Mn2Mg11O13 [Immm, orthorhombic] by r2SCAN+U → highest magnetic moment on any atom 4.15 Bohr magnetons, spontaneous magnetization 0.00 T, FM stabilisation energy against the most favourable competing order -51 meV per magnetic atom
Al2CaSr5O8F2 [Fmm2, orthorhombic] by r2SCAN meta-GGA → ρ 4.68 g cm⁻³, energy above the convex hull of competing phases 9 meV/atom, cohesion energy 5.74 eV/atom